r2SCAN meta-GGA gives B2 YZn (space group Pm-3m) (+2% biaxial strain in the (111) plane, other dimensions held) a lowest Γ-point phonon frequency excluding acoustic modes (imaginary reported as negative) of 132.7 cm⁻¹.

DFT (PBEsol) predicts that NiAs-type nickel monotelluride has a lowest Γ-point phonon frequency excluding acoustic modes (imaginary reported as negative) of 100.8 cm⁻¹.